Computed values

Within harmonic transition-state theory on optB88-vdW//rev-vdW-DF2, CH3OH* dissociation to CH2OH* + H* on CO/Mo(321) with 9.0 CO species/nm² (1.11 nm² surface supercell) (remark: the same calculation in rev-vdW-DF2 missed its lab check on clean surfaces' barriers; the layer has a lower arrangement that the search missed; the search may have missed a lower arrangement of the layer; any barrier to entering the layer is left out) is found to have a common logarithm of the reaction probability per surface collision from the gas phase at 300 °C, layer blocking not included of -6.4. Within harmonic transition-state theory on RPBE//rev-vdW-DF2, the reaction HCOOH* → COOH* + H* on Ru(10-15) precovered with 0.6 cymene per nm² (1.69 nm² cell, cymene: p-cymene) (remark: the search may have missed a lower arrangement of the layer; any barrier to entering the layer is left out) is found to have a common logarithm of the reaction probability per surface collision from the gas phase at 300 °C, layer blocking not included of -2.3. the reaction Ir(CH2CHCHCH2)(Cp)* → Ir(CH2CHCHCH2)* + (Cp)* on Ir(211) precovered with 7.7 O per nm² (1.82 nm² surface supercell) was studied in harmonic transition-state theory on RPBE//rev-vdW-DF2 (remark: the barrier may be too high, as the path starts above the reactants' lowest state; DFT didn't follow the whole path; may be too fast, as any rise to the separated fragments isn't counted), where its common logarithm of the reaction probability per surface collision from the gas phase at 300 °C, layer blocking not included equals -36.0. Within harmonic transition-state theory on RPBE//rev-vdW-DF2, the reaction RhH(PF3)4* → Rh(PF3)4* + H* on Rh(111) precovered with 5.7 NH per nm² (1.57 nm² cell) (remark: any barrier to entering the layer is left out; may be too fast, as any rise to the separated fragments isn't counted) is found to have a common logarithm of the reaction probability per surface collision from the gas phase at 300 °C, layer blocking not included of -26.0.